First-principles data

monoclinic Sr3B6O11F2 [P2_1] | r2SCAN meta-GGA | formation energy: -3.05 eV/atom
Nd2O2Te [I4/mmm] | r2SCAN meta-GGA | formation energy: -3.17 eV/atom
orthorhombic Cd4OS3 [Pmn2_1] | r2SCAN meta-GGA | formation energy: -0.88 eV/atom
tetragonal Cu2Ca3O4Br2 [I4/mmm] | r²SCAN+rVV10 | formation energy: -2.15 eV/atom
orthorhombic WMg3N3 [Cmcm] | r2SCAN meta-GGA | formation energy: -0.77 eV/atom
trigonal YLa2O3 [P-3m1] | r2SCAN meta-GGA | formation energy: -3.08 eV/atom
triclinic CrBa2N3 [P-1] | r2SCAN meta-GGA | formation energy: -1.04 eV/atom
monoclinic CrCeOS2 [C2/m] | r2SCAN meta-GGA | formation energy: -2.25 eV/atom
orthorhombic SnNaCsO3 [Cmcm] | r2SCAN meta-GGA | formation energy: -1.79 eV/atom
Sr2CaRhO6 [P21/c] | r2SCAN meta-GGA | formation energy: -2.24 eV/atom
rhombohedral SrSc3B4O12 [R32] | r2SCAN meta-GGA | formation energy: -3.10 eV/atom
monoclinic VEu2O4 [C2/m] | r²SCAN+U | formation energy: -3.10 eV/atom
rhombohedral magnesium indium selenide (MgIn2Se4) [R-3m] | r²SCAN+rVV10 | formation energy: -0.91 eV/atom
β-LiUO6As | r2SCAN meta-GGA | formation energy: -2.41 eV/atom
rhombohedral AuAg3S2 [R32] | r2SCAN meta-GGA | formation energy: -0.12 eV/atom
tetragonal CrScSr2AsO3 [P4/nmm] | r2SCAN meta-GGA | formation energy: -2.58 eV/atom
orthorhombic AlHg2CuTe4 [Pmn2_1] | r²SCAN+rVV10 | formation energy: -0.27 eV/atom
rhombohedral NbSr3LiO6 [R-3c] | r2SCAN meta-GGA | formation energy: -3.01 eV/atom
tetragonal HfTe4 [P4/mcc] | r²SCAN+rVV10 | formation energy: -0.58 eV/atom
monoclinic strontium triarsenide (SrAs3) [C2/m] | r²SCAN+rVV10 | formation energy: -0.75 eV/atom
orthorhombic Ba2OI2 [Ibam] | r²SCAN+rVV10 | formation energy: -2.51 eV/atom
RbSc(SeO3)2 [P63mc] | r2SCAN meta-GGA | formation energy: -1.89 eV/atom
monoclinic Ru4Sr7O19 [C2/m] | r2SCAN meta-GGA | formation energy: -2.11 eV/atom
monoclinic VLiK2O4 [C2/m] | r2SCAN meta-GGA | formation energy: -2.45 eV/atom